First-principles data

Task: estimate the DFT-HSE06 result for C3 N2 Zr5 [#12].
Answer: DOS near EF (about ±0.4 eV) 0.193 states/eV per atom

Task: estimate the DFT-PBEsol result for Co1 Ge1 Zr2 [#26].
Answer: DOS near EF (about ±0.4 eV) 0.875 states/eV per atom

Task: estimate the DFT-r2SCAN result for the point defect Al_B in B2 Fe1 W2 [#127] (substitution level 1/12).
Answer: DOS near EF (about ±0.4 eV) 0.421 states/eV per atom, spin polarization near the Fermi level -4.85 %, total spin magnetic moment of the cell 13.31 μ_B and largest atomic spin magnetic moment 2.136 μ_B

Q: What does DFT-HSE06 give for the neutral point defect V_N (site 2 of 3) in As1 B6 N3 P2 [#156] (supercell size: 48 atoms, reference: pure elements) (remark: doubtful: it includes the strain energy of another functional's geometry)?
A: The defect formation enthalpy ΔHf is 2.93 eV.

Q: What does DFT-r2SCAN give for the (110) surface plane of Ru4 Ta5 W1 [#123] (6.8 Å thick layer)?
A: The surface energy σ is 2.47 J m⁻².

Task: estimate the DFT-HSE06 result for La2 Ni2 Sn1 [#127].
Answer: DOS near EF (about ±0.4 eV) 0.494 states/eV per atom

Task: estimate the r2SCAN+rVV10 result for a freestanding sheet of Mo1 S3 Te1 W1 [#6] (number of layers: 2).
Answer: conduction-band effective mass 0.60 m_e

Q: What does DFT-r2SCAN give for the point defect Li_Ag (site 3 of 3) in Ag5 Au1 In2 [#55] (substitution level 1/20)?
A: The substitution energy is -0.73 eV.